Computed values

[HSE06@PBE] α-quartz germanium dioxide [P3221, #154], (0001) slab, 9.5 Å thick film: calculated band gap = 5.42 eV; vs experimental value: bulk GeO2 (hexagonal, quartz type, P3121): band gap 6.6 eV
[DFT-PBE] triclinic H4NiPdS2O10 [P-1, #2]: formation energy = -1.06 eV/atom
[PBE+D3(BJ)] monoclinic BiInSb2Te6 [Cm, #8], sheet, 1L: mean distance to the nearest neighbour = 2.997 Å, height between the outermost atoms = 7.417 Å, lattice constant a = 4.275 Å, lattice constant b = 7.374 Å
[DFT-PBE] K2Au2GeSe4 [Fddd], (010) surface, 14.0 Å film: electron affinity = 3.73 eV